Simulation summary

rhombohedral Al4C3, +1.5% equibiaxial strain in (11-20) by PET-OMAD-S (machine-learned potential) -> energy relative to the unstrained cell 5.187 meV/atom, mean in-plane stress, positive in tension 4.781 GPa